Computed values

Q: What does r²SCAN give for NaMo3S6 (P6322)?
A: The density is 4.15 g/cm³, the energy above competing phases is 43 meV/atom, the cohesive energy is 4.54 eV/atom and the states at Fermi level is 0.65 per eV per atom.

Q: What does r2SCAN+U give for Mn2TiRuO6 (R-3)?
A: The density is 5.40 g/cm³, the energy above competing phases is 31 meV/atom and the states at Fermi level is 0.14 per eV per atom.

Q: What does r2SCAN+rVV10 give for Si9Sb (R3m)?
A: The density is 2.87 g/cm³, the energy above competing phases is 32 meV/atom and the cohesive energy is 4.58 eV/atom.

Q: What does r2SCAN+rVV10 give for LaMnSbN (P4/nmm)?
A: The density is 6.20 g/cm³, the energy above competing phases is 309 meV/atom, the cohesive energy is 4.60 eV/atom and the states at Fermi level is 0.67 per eV per atom.

Q: What does GGA-PBE give for BiPd2O4 (P42/mmc)?
A: The density is 8.09 g/cm³, the energy above competing phases is 111 meV/atom, the cohesive energy is 3.85 eV/atom and the states at Fermi level is 0.45 per eV per atom.

Task: estimate the GGA-PBE result for ThAu2 (P6/mmm).
Answer: density 15.08 g/cm³, energy above competing phases -53 meV/atom, cohesive energy 4.86 eV/atom and states at Fermi level 0.56 per eV per atom

Q: What does GGA-PBE give for silver selenide (P6_3/mmc)?
A: The density is 1.97 g/cm³, the energy above competing phases is 150 meV/atom and the cohesive energy is 2.50 eV/atom.
When Ag2Se (P212121) is measured, the cohesive energy is 2.91 eV per atom (heats of formation). When Ag2Se (orthorhombic, P212121) is measured, the density is 8.2 g/cm³.

Task: estimate the GGA-PBE result for MnRhAs (F-43m).
Answer: density 7.81 g/cm³, energy above competing phases 118 meV/atom, cohesive energy 4.42 eV/atom and states at Fermi level 0.53 per eV per atom

Q: What does r2SCAN+U give for BaCrO3 (P6_3/mmc)?
A: The density is 5.75 g/cm³ and the states at Fermi level is 0.45 per eV per atom.

Task: estimate the r2SCAN+U result for Mn3Fe3W2O12 (P1).
Answer: density 6.53 g/cm³ and energy above competing phases 40 meV/atom

Q: What does r²SCAN give for Lu2Co12P7 (P-6)?
A: The density is 8.71 g/cm³, the cohesive energy is 4.97 eV/atom and the states at Fermi level is 0.37 per eV per atom.

Q: What does r²SCAN give for Fe5Al3O12 (P1)?
A: The density is 4.83 g/cm³, the energy above competing phases is 59 meV/atom and the cohesive energy is 5.65 eV/atom.

Q: What does r2SCAN+rVV10 give for nickel orthovanadate (R-3m)?
A: The density is 4.99 g/cm³ and the cohesive energy is 5.63 eV/atom.
Experiment gives Ni3V2O8 (Cmce) a density of 4.86 g/cm³ (powder, X-ray density, X-ray and neutron diffraction).

Task: estimate the r²SCAN result for NaAl3P2S2 (P-4m2).
Answer: density 2.19 g/cm³, energy above competing phases 40 meV/atom and cohesive energy 4.11 eV/atom

Task: estimate the r²SCAN result for KNaSO4 (P3m1).
Answer: density 2.73 g/cm³, energy above competing phases 15 meV/atom and cohesive energy 4.30 eV/atom

Task: estimate the r2SCAN+D4 result for (CNCl)2(C2Cl6) (C2/m).
Answer: density 1.77 g/cm³ and energy above competing phases 210 meV/atom